First-principles data

MgSb2O6 [P321], (0001) surface by r2SCAN+rVV10 (remark: may be polar) -> surface formation energy 1.63 J/m2
MnGa4Al [I4/mcm], (110)-oriented surface by r2SCAN -> surface formation energy 0.82 J/m2